Calculated properties

We ran PBEsol on Rh5Mn in P4/mmm and found that its density is 12.08 g/cm³, its mean distance to the nearest neighbour is 2.598 Å, its lattice constant a is 2.650 Å, its lattice constant c is 11.15 Å and its mean distance from the Mn site to its 12 nearest neighbours is 2.581 Å.
We ran HSE06 on ScAlBr6 in Fm-3m and found that its density is 3.387 g/cm³, its mean distance to the nearest neighbour is 2.511 Å, its lattice constant a is 10.26 Å and its mean distance from the Al site to its 6 nearest neighbours is 2.493 Å.
We ran r2SCAN on MgTiP2O8 in C2/m and found that its density is 3.318 g/cm³, its mean distance to the nearest neighbour is 1.593 Å, its lattice constant a is 7.861 Å, its lattice constant b is 5.226 Å, its lattice constant c is 6.389 Å and its β of the conventional cell is 91.61 °.
We ran r2SCAN on Sc4PdPtAl2 in Pmm2 and found that its density is 5.703 g/cm³, its mean distance to the nearest neighbour is 2.765 Å, its lattice constant a is 3.390 Å, its lattice constant b is 4.350 Å, its lattice constant c is 10.57 Å and its mean distance from the Sc site to its 7 nearest neighbours is 2.895 Å.